Calculated properties

GaS, 2D form by GGA-PBEsol -> conduction band minimum below the vacuum level 3.84 eV
rutile GeO2(110) slab [P4_2/mnm], film 12.5 angstroms in thickness by GGA-PBEsol -> IP 7.92 eV